{"compound": "Sc5Ru", "space_group": "C2/m", "method": "r²SCAN", "mean Bader basin volume V_Bader of Sc [Å^3]": 19.5, "mean Bader basin volume V_Bader of Ru [Å^3]": 36.0}
{"compound": "YAu8", "space_group": "I4/mmm", "method": "r²SCAN", "density of states at the Fermi level with spin-orbit coupling [per eV per atom]": 0.35}
{"compound": "Ra4AmO5", "space_group": "I4", "method": "r²SCAN", "calculated E_gap with SO coupling [eV]": 0.00}
{"compound": "Mg13Ga16", "space_group": "I-43m", "method": "r²SCAN", "L*": 93, "a* coordinate in CIELAB color space": 0.00, "yellowness (b*)": 0.00, "CIELAB chroma": 0.00}